DFT results

| crystal | symmetry | case | method | remark | result |
|---|---|---|---|---|---|
| ordered Cd0.5Hg0.5S | P3m1, trigonal | biaxial ε∥ = +1.5%, (0001) plane | PET-OMAD-S (machine-learned potential) | without LO-TO splitting | highest zone-center phonon 284 cm⁻¹ |
| GeC3 | P-4m2, tetragonal | - | GFN1-xTB (tight binding) | - | volume 9 Å³ per atom |
| Cs2TeCl3Br3 | R3m | - | HSE03 | - | calculated smallest direct gap 3.093 eV |
| ZnAl2O4 spinel | - | biaxial ε∥ = +3%, (001) plane | rigid-ion Morse (force field) | - | energy relative to the unstrained cell 10.93 meV/atom; mean in-plane stress, positive in tension 6.056 GPa |
| trirutile NiTa2O6 | - | - | PBEsol | - | electron effective mass 1.05 electron masses |
| LiYZn6P5 | I4mm | at 0.5 GPa | PBE+D3(BJ) | - | change in volume -1.048 % |
| LaScAl2O6 | P4/mmm, tetragonal | - | SevenNet-l3i5 (machine-learned potential) | - | shear modulus (Hill average) 92.45 GPa; Young's modulus (Hill average) 240.1 GPa; elastic constant C11 297.2 GPa; elastic constant C12 168.9 GPa; elastic constant C13 132.3 GPa; elastic constant C33 328.3 GPa |
| GeSiN2O | P21 | - | PBE | - | electron effective mass 0.42 electron masses |